Computed values

Within r2SCAN on HSE06 geometries, a complex of a Si substitutional on Al and a Ge substitutional on Al (Si_Al–Ge_Al) in alpha-Al2O3 (charge +1, spin 1/2, about C1 symmetry, nucleus: O with 3 Al at 1.85 to 1.97 Å and 1 Ge at 1.94 Å, 1.94 Å from the atom with the most spin) (remark: this charge is never the stable one; the sign means little, as η is near 1) is found to have a C_Q(¹⁷O) of 2.47 MHz.